Simulation summary

| Crystal | Space group | System | Functional | Remark | Result |
|---|---|---|---|---|---|
| TiVO4 | I41md | (100) surface, 9.7 Å film | HISS | - | net magnetic moment 0.2 μB per atom |
| orthorhombic platinum silicide | - | (110) slab, d_slab = 6.1 Å | r²SCAN | - | surface energy 1.5 J/m² |
| Pd2SbSr | Pnma, #62 | (100) slab, d_slab = 7.8 Å | GGA-PBEsol | - | density of states within about 0.2 eV of the Fermi level 0.658 states/eV per atom |
| MoNiRu | - | film, in (010) orientation,, thickness: approx. 8 Å, indexing: ordered cell | LDA | - | density of states within about 0.2 eV of the Fermi level 1.134 states/eV per atom |
| La3InO3 | C2/m | neutral C interstitial, 28-atom cell | rev-vdW-DF2 | doubtful | density of states within about 0.4 eV of the Fermi level 0.297 states/eV per atom |
| Pt7Cu2 | P-31m | - | HSEsol | - | volume 14 Å³ per atom |
| Cd2MgS4Zn | R3m, #160 | (11-20) slab, d_slab = 6.0 Å | WC | doubtful: it includes the strain energy of another functional's geometry | surface energy 0.5 J/m² |
| Co3Ir2 | P-6m2, #187 | nickel-on-iridium substitution (site 1 of 2), x_Ni = 8.33% | GGA-PBEsol | - | density of states within about 0.4 eV of the Fermi level 1.227 states/eV per atom; spin polarisation near the Fermi level -6.48 %; net spin moment of the cell 30.7 μB; largest spin moment on one atom 1.743 μB |
| La4RuIr | Cmmm | (100) surface, 14.1 Å film | r2SCAN+SOC | - | work function 2.6 eV |
| Fe4Pt3Ni7 | P4/mmm | Co substituting for Fe (site 2 of 2), 12.5% Co | GGA-PBEsol | - | density of states within about 0.4 eV of the Fermi level 1.151 states/eV per atom; spin polarisation near the Fermi level -44.57 %; net spin moment of the cell 31.71 μB; largest spin moment on one atom 2.796 μB |
| CrIr2 | Cmcm | (001) surface, 4.2 Å film | HSE12 | - | density of states within about 0.2 eV of the Fermi level 0.683 states/eV per atom |
| Cr2MnO8Ta | - | film, in (010) orientation,, around 10 Å in thickness, indices relative to the ordered structure's axes, outermost O exchanged for S | GGA-PBEsol | - | mean distance to the nearest neighbour 1.919 Å; height between the outermost atoms 10.78 Å |